r2SCAN+rVV10 predicts that Ta2Sn3S3Se7 (P3m1) has an energy of formation of -0.6 eV per atom.

vdW-DF2 predicts that AgRu (Pm-3m) has a volume of 17 Å³ per atom.

r2SCAN+D3(BJ) predicts that C10H12N2 (Cc) (external pressure of 2 GPa) (remark: without LO-TO splitting) has a top optical phonon of 3203 cm⁻¹.

M05-2X gives LiAlO2 (lithium aluminate) (P63/mmc) a calculated band gap of 8.6 eV.